Calculated properties

Crystal & Space group & Method & Result \\
\hline
ZrCo2Al5 & I4/mmm & r2SCAN & formation energy -0.52 eV per atom \\
CrIr2 & Immm & r2SCAN & density 17.57 g/cm³; energy above competing phases 106 meV/atom; cohesive energy 6.03 eV/atom; states at Fermi level 0.87 per eV per atom \\